Relaxed structures from a DFT study of Si substituting for Al at the coincidence interface of Al-terminated θ-CuAl2(001) with N-terminated WC-type TaN(0001)

They can include metastable forms and reference structures, such as a clean host or a free molecule. Learned potentials proposed many of the starting structures, and made any amorphous part.

A slab (Al69Cu35N60SiTa45), relaxed in r2SCAN with the first 48 atoms held:
210
Lattice="6.0007 6.0007 0 -12.0015 6.0007 0 0 0 35.67" pbc="T T F"
Ta 0.441 1.294 13.439
Ta 2.414 3.296 13.401
Ta -6.003 5.741 13.444
Ta -8.792 6.501 13.379
Ta -3.972 7.672 13.428
Ta -4.737 10.483 13.443
Ta -2.379 2.1 13.466
Ta -5.167 2.895 13.484
Ta -0.363 4.107 13.478
Ta -3.17 4.881 13.535
Ta 4.445 5.267 13.467
Ta 1.62 6.073 13.479
Ta -1.151 6.881 13.515
Ta -6.811 8.509 13.485
Ta -2.006 9.705 13.464
N 0.851 2.896 14.829
N -1.916 3.66 14.823
N -4.884 4.519 14.79
N -7.643 5.353 14.808
N 0.045 5.705 14.819
N -10.351 6.089 14.806
N -2.757 6.54 14.824
N -5.588 7.357 14.766
N 2.057 7.645 14.844
N -8.462 8.091 14.787
N -3.585 9.213 14.848
N -1.157 0.886 14.882
N 2.834 4.846 14.869
N -6.291 10.122 14.871
N -0.752 8.518 15.038
Al -6.489 4.3 15.822
Al -5.239 8.851 15.843
Al -0.708 2.571 15.868
Al 3.184 6.413 15.864
Al -8.789 6.513 15.942
Al -2.411 8.03 15.896
Al -5.866 11.696 15.854
Al 2.431 3.262 15.98
Cu -4.394 6.072 15.993
Al 0.871 7.958 16.275
Cu -2.256 4.601 16.615
Al 0.235 5.35 16.665
Al -6.303 6.619 17.544
Al -4.516 4.263 17.617
Cu -1.063 0.654 17.703
Cu -2.762 2.56 17.84
Cu -3.429 9.233 17.809
Cu -8.434 8.206 17.868
N -1.25 0.968 6.515
N 0.751 2.969 6.51
N -2.046 3.766 6.535
N -4.841 4.563 6.535
N 2.753 4.971 6.513
N -7.643 5.362 6.508
N -0.045 5.766 6.534
N -10.449 6.167 6.499
N -2.842 6.562 6.536
N -5.645 7.365 6.512
N 1.955 7.767 6.533
N -8.447 8.169 6.498
N -0.841 8.562 6.533
N -3.644 9.365 6.512
N -6.45 10.17 6.506
Ta 0.403 1.315 7.564
Ta -2.394 2.114 7.592
Ta -5.192 2.912 7.6
Ta 2.405 3.318 7.561
Ta -0.393 4.114 7.589
Ta -3.191 4.912 7.605
Ta 4.405 5.317 7.573
Ta -5.994 5.714 7.578
Ta 1.607 6.115 7.591
Ta -8.796 6.516 7.553
Ta -1.191 6.912 7.603
Ta -3.994 7.715 7.578
Ta -6.795 8.516 7.566
Ta -1.993 9.714 7.578
Ta -4.796 10.515 7.564
N -1.177 0.893 9.141
N 0.822 2.896 9.135
N 2.827 4.899 9.14
N -7.568 5.285 9.136
N -10.377 6.09 9.125
N -5.571 7.291 9.14
N -8.372 8.095 9.125
N -3.567 9.287 9.14
N -6.373 10.092 9.134
N -1.975 3.694 9.162
N -4.768 4.488 9.163
N 0.027 5.695 9.161
N -2.766 6.486 9.165
N 2.027 7.694 9.161
N -0.768 8.487 9.162
Ta 0.423 1.292 10.542
Ta 2.426 3.294 10.535
Ta -8.775 6.49 10.525
Ta -6.774 8.494 10.547
Ta -4.773 10.489 10.542
Ta -2.374 2.093 10.571
Ta -5.172 2.892 10.581
Ta -0.375 4.093 10.568
Ta -3.172 4.889 10.588
Ta 4.429 5.293 10.554
Ta -5.972 5.692 10.555
Ta 1.628 6.094 10.569
Ta -1.17 6.891 10.585
Ta -3.97 7.686 10.554
Ta -1.968 9.687 10.557
N -1.175 0.89 11.993
N 0.82 2.891 11.978
N -1.98 3.698 12.025
N -4.779 4.498 12.026
N 2.835 4.899 11.992
N -7.58 5.293 11.98
N 0.025 5.701 12.019
N -10.387 6.095 11.968
N -2.763 6.479 12.026
N -5.59 7.309 11.982
N 2.022 7.7 12.018
N -8.379 8.103 11.964
N -0.774 8.499 12.023
N -3.571 9.29 11.986
N -6.374 10.095 11.996
Cu -10.679 7.279 17.741
Cu 2.149 6.404 18.083
Cu -0.394 3.394 18.166
Cu -6.927 3.845 18.213
Cu -3.793 6.681 18.245
Cu -6.07 9.102 18.188
Al -8.774 5.519 18.51
Al 3.871 4.62 18.904
Al -2.354 4.724 19.236
Al -1.7 7.647 19.23
Al -5.49 11.414 19.317
Al 0.274 5.644 19.52
Al 1.72 2.978 19.607
Al -4.432 2.524 19.705
Al -1.501 1.483 19.81
Al -5.574 5.431 19.806
Al -7.3 7.444 19.902
Al -4.381 8.585 19.922
Cu -9.597 6.631 20.531
Cu -0.55 3.572 20.638
Cu 2.41 6.338 20.59
Cu -6.547 3.355 20.68
Cu -3.505 6.398 20.722
Cu -6.501 9.556 20.71
Al -7.616 5.442 21.8
Al 4.491 5.514 21.816
Al 0.423 1.472 21.869
Al -2.675 2.549 21.921
Al -1.518 5.512 21.927
Al -2.58 8.499 21.927
Al -4.493 10.469 21.924
Al -4.523 4.375 22.018
Al 1.442 4.442 21.977
Al -5.647 7.368 22.04
Al 0.381 7.397 21.954
Al -8.632 8.564 21.999
Cu -6.588 3.473 23.125
Cu -0.567 3.477 23.068
Cu -9.592 6.472 23.093
Cu -3.564 6.45 23.129
Cu 2.387 6.455 23.1
Cu -6.547 9.476 23.229
Al -1.597 1.507 24.068
Al 3.345 4.403 24.07
Al -5.714 11.624 24.13
Al -2.625 4.399 24.239
Al -8.616 4.478 24.183
Al -4.604 2.472 24.303
Al 0.303 5.477 24.255
Al -7.594 7.371 24.267
Al -1.6 7.47 24.263
Al -4.522 8.5 24.257
Al 1.481 2.424 24.365
Al -5.593 5.472 24.353
Cu -6.614 3.406 25.607
Cu -0.512 3.412 25.581
Cu -3.587 6.502 25.598
Al 2.487 6.347 25.753
Al -6.687 9.724 25.949
Cu -2.81 2.678 26.057
Cu -5.875 7.353 26.182
Al -10.103 5.798 26.267
Cu 2.677 4.033 26.395
Al -3.042 9.152 26.435
Al -0.828 0.86 26.45
Al -7.406 5.457 26.662
Cu -8.368 7.747 26.656
Cu 0.374 5.406 26.79
Cu -1.433 7.308 26.753
Cu 1.226 2.115 26.855
Al -4.698 4.462 26.896
Al -2.101 4.953 26.934
Cu 1.017 7.904 27.014
Al -4.02 7.195 28.001
Al -4.822 10.003 28.244
Al -0.354 3.348 28.276
Al 4.525 4.945 28.34
Al -0.769 9.114 28.32
Al -6.701 8.106 28.534
Al -3.042 2.646 28.561
Al 1.957 5.942 28.617
Al 0.546 0.684 28.824
Al 2.632 2.993 28.764
Al -8.786 6.264 28.851
Al -0.855 6.227 28.983
Al -6.016 5.535 29.157
Si -3.369 5.105 29.299

A slab (Al69Cu35N60SiTa45), relaxed in r2SCAN with the first 48 atoms held:
210
Lattice="6.0007 6.0007 0 -12.0015 6.0007 0 0 0 35.67" pbc="T T F"
Ta 0.441 1.294 13.439
Ta 2.414 3.296 13.401
Ta -6.003 5.741 13.444
Ta -8.792 6.501 13.379
Ta -3.972 7.672 13.428
Ta -4.737 10.483 13.443
Ta -2.379 2.1 13.466
Ta -5.167 2.895 13.484
Ta -0.363 4.107 13.478
Ta -3.17 4.881 13.535
Ta 4.445 5.267 13.467
Ta 1.62 6.073 13.479
Ta -1.151 6.881 13.515
Ta -6.811 8.509 13.485
Ta -2.006 9.705 13.464
N 0.851 2.896 14.829
N -1.916 3.66 14.823
N -4.884 4.519 14.79
N -7.643 5.353 14.808
N 0.045 5.705 14.819
N -10.351 6.089 14.806
N -2.757 6.54 14.824
N -5.588 7.357 14.766
N 2.057 7.645 14.844
N -8.462 8.091 14.787
N -3.585 9.213 14.848
N -1.157 0.886 14.882
N 2.834 4.846 14.869
N -6.291 10.122 14.871
N -0.752 8.518 15.038
Al -6.489 4.3 15.822
Al -5.239 8.851 15.843
Al -0.708 2.571 15.868
Al 3.184 6.413 15.864
Al -8.789 6.513 15.942
Al -2.411 8.03 15.896
Al -5.866 11.696 15.854
Al 2.431 3.262 15.98
Cu -4.394 6.072 15.993
Al 0.871 7.958 16.275
Cu -2.256 4.601 16.615
Al 0.235 5.35 16.665
Al -6.303 6.619 17.544
Al -4.516 4.263 17.617
Cu -1.063 0.654 17.703
Cu -2.762 2.56 17.84
Cu -3.429 9.233 17.809
Cu -8.434 8.206 17.868
N -1.25 0.968 6.515
N 0.751 2.969 6.51
N -2.046 3.766 6.535
N -4.841 4.563 6.535
N 2.753 4.971 6.513
N -7.643 5.362 6.508
N -0.045 5.766 6.534
N -10.449 6.167 6.499
N -2.842 6.562 6.536
N -5.645 7.365 6.512
N 1.956 7.767 6.533
N -8.447 8.169 6.498
N -0.841 8.562 6.533
N -3.644 9.365 6.512
N -6.45 10.17 6.506
Ta 0.403 1.316 7.564
Ta -2.394 2.114 7.592
Ta -5.192 2.912 7.6
Ta 2.405 3.318 7.561
Ta -0.393 4.114 7.589
Ta -3.191 4.912 7.605
Ta 4.405 5.317 7.573
Ta -5.994 5.714 7.578
Ta 1.607 6.115 7.591
Ta -8.796 6.516 7.553
Ta -1.191 6.912 7.602
Ta -3.994 7.715 7.578
Ta -6.795 8.516 7.566
Ta -1.993 9.714 7.578
Ta -4.796 10.516 7.564
N -1.177 0.893 9.141
N 0.822 2.896 9.135
N 2.827 4.899 9.139
N -7.568 5.285 9.136
N -10.377 6.09 9.124
N -5.571 7.291 9.14
N -8.372 8.095 9.124
N -3.567 9.287 9.14
N -6.373 10.092 9.134
N -1.975 3.694 9.162
N -4.768 4.488 9.163
N 0.027 5.695 9.161
N -2.765 6.486 9.165
N 2.027 7.694 9.161
N -0.768 8.487 9.162
Ta 0.423 1.292 10.541
Ta 2.426 3.294 10.535
Ta -8.775 6.49 10.525
Ta -6.774 8.494 10.546
Ta -4.773 10.489 10.542
Ta -2.374 2.093 10.571
Ta -5.172 2.892 10.581
Ta -0.375 4.093 10.568
Ta -3.172 4.889 10.588
Ta 4.429 5.293 10.554
Ta -5.972 5.692 10.555
Ta 1.628 6.094 10.569
Ta -1.17 6.891 10.585
Ta -3.97 7.686 10.554
Ta -1.968 9.687 10.557
N -1.175 0.89 11.993
N 0.82 2.891 11.978
N -1.981 3.698 12.025
N -4.779 4.498 12.026
N 2.835 4.899 11.992
N -7.58 5.293 11.98
N 0.025 5.701 12.019
N -10.387 6.095 11.968
N -2.764 6.479 12.026
N -5.59 7.309 11.982
N 2.022 7.699 12.018
N -8.379 8.103 11.964
N -0.774 8.499 12.023
N -3.571 9.29 11.986
N -6.373 10.095 11.997
Cu -10.683 7.264 17.712
Cu 2.145 6.407 18.069
Cu -0.391 3.382 18.165
Cu -6.931 3.86 18.226
Cu -6.066 9.092 18.2
Cu -3.796 6.68 18.26
Al -8.798 5.524 18.533
Al 3.859 4.609 18.902
Al -2.353 4.726 19.235
Al -1.695 7.649 19.238
Al -5.501 11.42 19.342
Al 0.285 5.633 19.502
Al 1.726 2.899 19.611
Al -4.455 2.535 19.694
Al -1.489 1.481 19.806
Al -5.57 5.428 19.825
Al -7.321 7.436 19.916
Al -4.368 8.591 19.934
Cu -0.546 3.57 20.625
Cu 2.414 6.359 20.564
Cu -9.595 6.578 20.612
Cu -6.552 3.357 20.706
Cu -3.504 6.397 20.744
Cu -6.504 9.539 20.719
Al -7.603 5.441 21.819
Al 4.468 5.502 21.776
Al 0.416 1.453 21.869
Al -2.68 2.572 21.884
Al 1.457 4.441 21.907
Al -1.506 5.521 21.921
Al -4.499 10.444 21.95
Al -4.533 4.385 22.049
Al 0.389 7.394 21.953
Al -8.646 8.508 22.029
Al -2.563 8.463 21.957
Al -5.641 7.362 22.063
Cu -0.556 3.48 23.041
Cu 2.406 6.463 23.075
Cu -6.556 3.452 23.165
Cu -9.602 6.426 23.209
Cu -3.556 6.446 23.164
Cu -6.581 9.459 23.233
Al 3.263 4.379 24.02
Al -1.641 1.579 24.055
Al -8.587 4.329 24.125
Al -5.842 11.621 24.067
Al -2.594 4.402 24.23
Al 0.36 5.457 24.187
Al -4.596 2.464 24.31
Al -7.555 7.368 24.333
Al -1.577 7.455 24.346
Al -4.57 8.471 24.327
Al 1.414 2.442 24.359
Al -5.605 5.493 24.425
Cu -0.48 3.421 25.618
Cu -3.589 6.464 25.612
Cu -6.623 3.467 25.669
Al -9.81 6.03 25.731
Al 2.541 6.345 25.795
Al -6.86 9.772 25.899
Cu -2.829 2.705 26.039
Cu 2.447 3.975 26.322
Cu -5.831 7.5 26.337
Al -0.785 0.858 26.352
Al -3.053 9.31 26.545
Cu 0.324 5.563 26.639
Cu -1.524 7.392 26.848
Cu -8.304 7.792 26.766
Al -4.635 4.432 26.922
Al -2.031 4.935 26.933
Cu 1.247 1.942 26.961
Al -7.292 5.519 26.994
Cu 1.008 7.904 27.042
Al -3.846 7.022 28.036
Al -5.161 9.67 28.083
Al 0.073 3.704 28.305
Al 4.503 5.109 28.278
Al -9.683 6.082 28.441
Al -0.704 9.182 28.372
Al -2.761 2.218 28.487
Al 1.895 5.765 28.59
Si -0.155 1.215 28.825
Al 2.751 3.089 28.761
Al -6.818 7.675 28.843
Al -0.809 6.322 28.983
Al -5.666 5.393 29.405
Al -3.062 4.733 29.474

A slab (Al70Cu35N60Ta45), relaxed in r2SCAN with the first 48 atoms held:
210
Lattice="6.0007 6.0007 0 -12.0015 6.0007 0 0 0 35.67" pbc="T T F"
Ta 0.441 1.294 13.439
Ta 2.414 3.296 13.401
Ta -6.003 5.741 13.444
Ta -8.792 6.501 13.379
Ta -3.972 7.672 13.428
Ta -4.737 10.483 13.443
Ta -2.379 2.1 13.466
Ta -5.167 2.895 13.484
Ta -0.363 4.107 13.478
Ta -3.17 4.881 13.535
Ta 4.445 5.267 13.467
Ta 1.62 6.073 13.479
Ta -1.151 6.881 13.515
Ta -6.811 8.509 13.485
Ta -2.006 9.705 13.464
N 0.851 2.896 14.829
N -1.916 3.66 14.823
N -4.884 4.519 14.79
N -7.643 5.353 14.808
N 0.045 5.705 14.819
N -10.351 6.089 14.806
N -2.757 6.54 14.824
N -5.588 7.357 14.766
N 2.057 7.645 14.844
N -8.462 8.091 14.787
N -3.585 9.213 14.848
N -1.157 0.886 14.882
N 2.834 4.846 14.869
N -6.291 10.122 14.871
N -0.752 8.518 15.038
Al -6.489 4.3 15.822
Al -5.239 8.851 15.843
Al -0.708 2.571 15.868
Al 3.184 6.413 15.864
Al -8.789 6.513 15.942
Al -2.411 8.03 15.896
Al -5.866 11.696 15.854
Al 2.431 3.262 15.98
Cu -4.394 6.072 15.993
Al 0.871 7.958 16.275
Cu -2.256 4.601 16.615
Al 0.235 5.35 16.665
Al -6.303 6.619 17.544
Al -4.516 4.263 17.617
Cu -1.063 0.654 17.703
Cu -2.762 2.56 17.84
Cu -3.429 9.233 17.809
Cu -8.434 8.206 17.868
N -1.25 0.968 6.515
N 0.751 2.969 6.51
N -2.046 3.766 6.535
N -4.841 4.563 6.535
N 2.753 4.971 6.513
N -7.643 5.363 6.508
N -0.045 5.766 6.534
N -10.449 6.167 6.499
N -2.842 6.562 6.536
N -5.645 7.365 6.513
N 1.956 7.767 6.533
N -8.447 8.169 6.498
N -0.841 8.562 6.533
N -3.644 9.365 6.512
N -6.45 10.17 6.506
Ta 0.403 1.316 7.564
Ta -2.394 2.114 7.592
Ta -5.192 2.912 7.6
Ta 2.405 3.318 7.561
Ta -0.394 4.114 7.589
Ta -3.191 4.912 7.605
Ta 4.405 5.317 7.573
Ta -5.994 5.714 7.578
Ta 1.607 6.115 7.591
Ta -8.796 6.516 7.553
Ta -1.191 6.912 7.603
Ta -3.994 7.715 7.579
Ta -6.795 8.516 7.566
Ta -1.992 9.714 7.578
Ta -4.796 10.516 7.564
N -1.177 0.893 9.141
N 0.822 2.896 9.135
N 2.827 4.899 9.139
N -7.568 5.285 9.136
N -10.377 6.09 9.124
N -5.571 7.291 9.14
N -8.372 8.095 9.124
N -3.567 9.287 9.14
N -6.373 10.092 9.134
N -1.975 3.694 9.162
N -4.768 4.488 9.163
N 0.027 5.695 9.161
N -2.765 6.486 9.165
N 2.027 7.694 9.161
N -0.768 8.487 9.162
Ta 0.423 1.292 10.541
Ta 2.426 3.294 10.535
Ta -8.775 6.49 10.525
Ta -6.774 8.494 10.546
Ta -4.773 10.489 10.542
Ta -2.374 2.093 10.571
Ta -5.172 2.892 10.581
Ta -0.375 4.093 10.568
Ta -3.172 4.889 10.588
Ta 4.429 5.293 10.554
Ta -5.972 5.692 10.555
Ta 1.628 6.094 10.569
Ta -1.17 6.891 10.585
Ta -3.97 7.686 10.554
Ta -1.968 9.687 10.557
N -1.175 0.89 11.993
N 0.82 2.891 11.978
N -1.981 3.698 12.025
N -4.779 4.498 12.026
N 2.835 4.899 11.992
N -7.58 5.293 11.98
N 0.025 5.701 12.019
N -10.387 6.095 11.968
N -2.763 6.479 12.026
N -5.59 7.309 11.982
N 2.022 7.7 12.018
N -8.379 8.103 11.964
N -0.774 8.499 12.023
N -3.571 9.29 11.986
N -6.373 10.095 11.997
Cu -10.682 7.268 17.718
Cu 2.146 6.406 18.074
Cu -0.39 3.381 18.168
Cu -6.933 3.863 18.221
Cu -6.065 9.095 18.198
Cu -3.796 6.68 18.255
Al -8.798 5.525 18.527
Al 3.861 4.608 18.891
Al -2.347 4.728 19.231
Al -1.692 7.648 19.227
Al -5.503 11.422 19.34
Al 0.283 5.634 19.509
Al 1.728 2.912 19.614
Al -4.442 2.533 19.698
Al -1.491 1.479 19.806
Al -5.572 5.431 19.819
Al -7.321 7.435 19.914
Al -4.366 8.59 19.93
Cu -0.547 3.567 20.631
Cu 2.413 6.354 20.571
Cu -9.596 6.585 20.602
Cu -6.545 3.352 20.695
Cu -3.498 6.396 20.732
Cu -6.502 9.539 20.713
Al -7.607 5.431 21.804
Al 4.464 5.499 21.773
Al 0.415 1.453 21.867
Al -2.676 2.559 21.896
Al 1.453 4.444 21.927
Al -1.5 5.52 21.925
Al -2.555 8.464 21.948
Al -4.488 10.444 21.942
Al -4.527 4.376 22.037
Al -5.642 7.359 22.05
Al 0.39 7.393 21.957
Al -8.652 8.514 22.032
Cu -0.559 3.471 23.047
Cu -3.551 6.45 23.142
Cu 2.399 6.463 23.085
Cu -6.553 3.443 23.153
Cu -9.605 6.429 23.202
Cu -6.577 9.455 23.216
Al 3.284 4.404 24.041
Al -5.845 11.63 24.045
Al -1.665 1.574 24.082
Al -8.565 4.351 24.139
Al -2.624 4.373 24.207
Al 0.361 5.452 24.215
Al -4.605 2.439 24.349
Al -7.555 7.36 24.321
Al -1.568 7.443 24.348
Al -4.539 8.495 24.293
Al 1.441 2.467 24.354
Al -5.598 5.486 24.38
Cu -0.503 3.402 25.587
Cu -3.602 6.502 25.58
Cu -6.636 3.453 25.65
Al -9.838 6.028 25.741
Al -6.785 9.76 25.845
Al 2.55 6.338 25.873
Cu -2.825 2.704 26.14
Cu -5.798 7.515 26.292
Al -0.756 0.848 26.361
Cu 2.554 3.978 26.374
Al -3.098 9.37 26.581
Cu 0.352 5.497 26.676
Cu -8.272 7.799 26.748
Al -4.63 4.436 26.845
Al -2.031 5.027 26.797
Cu 1.27 1.962 26.925
Al -7.226 5.544 26.872
Cu -1.555 7.441 26.891
Cu 0.972 7.889 27.034
Al -3.854 7.024 28.028
Al -5.223 9.834 28.135
Al -0.242 3.502 28.209
Al 4.321 5.013 28.168
Al -0.726 9.236 28.344
Al -9.373 6.048 28.438
Al -2.648 1.786 28.511
Al 1.756 5.566 28.71
Al 2.616 2.934 28.818
Al -6.743 7.703 28.8
Al 0.108 0.878 28.923
Al -0.866 6.218 28.959
Al -3.038 4.445 29.28
Al -5.6 5.382 29.351

A slab (Al69Cu35N60SiTa45), relaxed in r2SCAN with the first 48 atoms held:
210
Lattice="6.0007 6.0007 0 -12.0015 6.0007 0 0 0 35.67" pbc="T T F"
Ta 0.441 1.294 13.439
Ta 2.414 3.296 13.401
Ta -6.003 5.741 13.444
Ta -8.792 6.501 13.379
Ta -3.972 7.672 13.428
Ta -4.737 10.483 13.443
Ta -2.379 2.1 13.466
Ta -5.167 2.895 13.484
Ta -0.363 4.107 13.478
Ta -3.17 4.881 13.535
Ta 4.445 5.267 13.467
Ta 1.62 6.073 13.479
Ta -1.151 6.881 13.515
Ta -6.811 8.509 13.485
Ta -2.006 9.705 13.464
N 0.851 2.896 14.829
N -1.916 3.66 14.823
N -4.884 4.519 14.79
N -7.643 5.353 14.808
N 0.045 5.705 14.819
N -10.351 6.089 14.806
N -2.757 6.54 14.824
N -5.588 7.357 14.766
N 2.057 7.645 14.844
N -8.462 8.091 14.787
N -3.585 9.213 14.848
N -1.157 0.886 14.882
N 2.834 4.846 14.869
N -6.291 10.122 14.871
N -0.752 8.518 15.038
Al -6.489 4.3 15.822
Al -5.239 8.851 15.843
Al -0.708 2.571 15.868
Al 3.184 6.413 15.864
Al -8.789 6.513 15.942
Al -2.411 8.03 15.896
Al -5.866 11.696 15.854
Al 2.431 3.262 15.98
Cu -4.394 6.072 15.993
Al 0.871 7.958 16.275
Cu -2.256 4.601 16.615
Al 0.235 5.35 16.665
Al -6.303 6.619 17.544
Al -4.516 4.263 17.617
Cu -1.063 0.654 17.703
Cu -2.762 2.56 17.84
Cu -3.429 9.233 17.809
Cu -8.434 8.206 17.868
N -1.25 0.968 6.515
N 0.751 2.969 6.51
N -2.046 3.766 6.535
N -4.841 4.563 6.535
N 2.753 4.971 6.513
N -7.643 5.363 6.508
N -0.045 5.766 6.534
N -10.449 6.167 6.499
N -2.842 6.562 6.536
N -5.645 7.365 6.512
N 1.956 7.767 6.533
N -8.447 8.169 6.498
N -0.841 8.562 6.533
N -3.644 9.365 6.512
N -6.45 10.17 6.506
Ta 0.403 1.315 7.564
Ta -2.394 2.114 7.592
Ta -5.192 2.912 7.6
Ta 2.405 3.317 7.561
Ta -0.393 4.114 7.589
Ta -3.191 4.912 7.605
Ta 4.405 5.317 7.573
Ta -5.994 5.714 7.578
Ta 1.607 6.115 7.591
Ta -8.796 6.516 7.553
Ta -1.191 6.912 7.602
Ta -3.994 7.715 7.578
Ta -6.795 8.516 7.566
Ta -1.992 9.714 7.578
Ta -4.796 10.515 7.564
N -1.177 0.893 9.141
N 0.822 2.896 9.135
N 2.827 4.899 9.139
N -7.568 5.285 9.136
N -10.377 6.09 9.124
N -5.571 7.291 9.14
N -8.372 8.095 9.124
N -3.567 9.287 9.14
N -6.373 10.092 9.134
N -1.975 3.694 9.162
N -4.768 4.488 9.163
N 0.027 5.695 9.161
N -2.766 6.486 9.165
N 2.027 7.694 9.161
N -0.768 8.487 9.162
Ta 0.423 1.292 10.541
Ta 2.426 3.294 10.535
Ta -8.775 6.49 10.525
Ta -6.774 8.494 10.546
Ta -4.773 10.489 10.542
Ta -2.374 2.093 10.57
Ta -5.172 2.892 10.581
Ta -0.375 4.093 10.568
Ta -3.172 4.889 10.588
Ta 4.429 5.293 10.554
Ta -5.972 5.692 10.555
Ta 1.628 6.094 10.569
Ta -1.17 6.891 10.585
Ta -3.97 7.686 10.554
Ta -1.968 9.687 10.557
N -1.175 0.89 11.993
N 0.82 2.891 11.978
N -1.98 3.698 12.025
N -4.779 4.498 12.026
N 2.835 4.899 11.992
N -7.58 5.293 11.98
N 0.025 5.701 12.019
N -10.387 6.095 11.968
N -2.763 6.479 12.026
N -5.59 7.309 11.982
N 2.022 7.7 12.018
N -8.379 8.103 11.964
N -0.774 8.499 12.023
N -3.571 9.29 11.986
N -6.373 10.095 11.997
Cu -10.68 7.281 17.73
Cu 2.147 6.405 18.082
Cu -0.399 3.397 18.162
Cu -6.926 3.847 18.222
Cu -6.058 9.09 18.194
Cu -3.8 6.686 18.252
Al -8.777 5.521 18.51
Al 3.876 4.62 18.891
Al -2.358 4.732 19.231
Al -1.697 7.646 19.233
Al -5.489 11.418 19.304
Al 0.271 5.657 19.524
Al 1.721 2.98 19.585
Al -4.46 2.525 19.69
Al -1.494 1.472 19.805
Al -5.575 5.431 19.813
Al -7.3 7.445 19.902
Al -4.357 8.606 19.935
Cu -9.596 6.641 20.529
Cu -0.552 3.57 20.622
Cu 2.409 6.361 20.59
Cu -6.561 3.362 20.702
Cu -3.508 6.406 20.729
Cu -6.498 9.56 20.702
Al -7.61 5.451 21.815
Al 4.474 5.512 21.805
Al 0.416 1.461 21.852
Al -2.687 2.543 21.899
Al 1.452 4.451 21.949
Al -1.508 5.527 21.907
Al -4.486 10.476 21.918
Al -4.536 4.376 22.032
Al -5.64 7.383 22.036
Al 0.379 7.4 21.962
Al -2.576 8.487 21.964
Al -8.636 8.576 21.99
Cu -0.572 3.464 23.021
Cu -9.597 6.483 23.087
Cu -3.546 6.466 23.139
Cu 2.381 6.466 23.113
Cu -6.598 3.449 23.151
Cu -6.558 9.483 23.212
Al -1.617 1.51 24.056
Al 3.344 4.422 24.082
Al -5.713 11.619 24.107
Al -2.642 4.357 24.164
Al -8.629 4.48 24.186
Al 0.319 5.455 24.203
Al 1.485 2.447 24.35
Al -5.624 5.507 24.294
Al -7.612 7.399 24.27
Al -4.531 8.531 24.252
Al -4.623 2.462 24.353
Al -1.575 7.423 24.39
Cu -0.546 3.402 25.495
Cu -6.657 3.389 25.621
Cu -3.616 6.58 25.595
Al 2.493 6.359 25.833
Al -6.687 9.743 25.935
Cu -2.807 2.711 26.193
Al -10.116 5.821 26.246
Cu -5.873 7.393 26.192
Al -0.818 0.842 26.399
Cu 2.673 4.025 26.418
Al -3.09 9.191 26.479
Al -7.405 5.505 26.591
Al -4.713 4.551 26.726
Al -2.072 5.06 26.694
Cu 0.342 5.449 26.666
Cu -8.379 7.748 26.675
Cu 1.196 2.132 26.837
Cu 0.97 7.956 27.014
Cu -1.514 7.379 27.149
Al -0.629 3.232 28.078
Al -3.956 7.165 28.054
Al -6.736 3.387 28.261
Al 4.454 4.959 28.29
Al -4.86 10.094 28.301
Al -2.781 1.592 28.508
Al -6.687 8.167 28.542
Al 1.736 5.397 28.674
Al 0.487 0.747 28.801
Al 2.618 2.876 28.8
Al -8.763 6.164 28.844
Si -0.887 5.703 28.872
Al -3.237 4.233 29.076
Al -5.858 5.654 29.115
